Calculated properties

Within DFT (PBEsol), HfNbB4 (space group P6/mmm) is found to have an elastic tensor component C33 of 480.3 GPa, an elastic tensor component C44 of 262.4 GPa, a ν_VRH of 0.169, a polycrystalline longitudinal sound velocity of 8.052 km/s, a S-wave velocity of the polycrystalline material of 5.083 km/s and a Debye temperature (elastic) of 789.2 K.